Computed values

Q: What does r2SCAN on HSE06 geometries give for Sb on N's site in wurtzite AlN in P63mc (charge +2, spin 1, about Cs symmetry, nucleus: N with 4 Al at 1.87 to 1.91 Å, 2.99 Å from the atom with the most spin, mean of 2 alike)?
A: The ¹⁴N NQCC is -0.41 MHz and the net unpaired spin inside the atomic Voronoi polyhedron is 0.123 electrons.